First-principles data

HSE06 on r²SCAN geometries gives the recoil ejection of HCl from the surface of α-quartz SiO2(0001) with 9.7 geminal silanols per nm², then modified (added HCl: 0.7 per nm²) (kick along the outward normal to the group HCl as a whole, which has no covalent bonds to the surface and whose Cl is outermost, 1.44 nm² cell at 0 K) (remark: not checked against measurements) a single-point removal energy of neutral HCl with no geometry optimization of 0.47 eV.

HSE06 on r²SCAN geometries gives the recoil ejection of CH3 from the surface of Si(111), with one CH3 on each top Si atom (kick along the outward normal to the group CH3 as a whole, which has 1 C-Si bond to the surface and whose C lies 0.40 Å below the highest atom, 1.15 nm² cell at 0 K) (remark: the same calculation in r2SCAN missed its lab check on differences between elements' cohesive energies) a single-point removal energy of neutral CH<sub>3</sub> with no geometry optimization of 3.53 eV.